[DFT-r2SCAN] TaVN2 (Pmm2): formation energy per atom = -1.29 eV per atom
[DFT (LDA)] MoWS3Te (Imm2) (remark: doubtful: it includes the strain energy of another functional's geometry): formation energy per atom = -0.84 eV per atom